DFT results

formula, method, valence band discontinuity ΔEv (positive if higher in the film) [eV], conduction band discontinuity ΔEc (positive if higher in the film) [eV]
P63/mmc InGaO3(0001) on P-6m2 GaSe(0001), r2SCAN+rVV10 with HSE06 band edges, -3.54, -2.03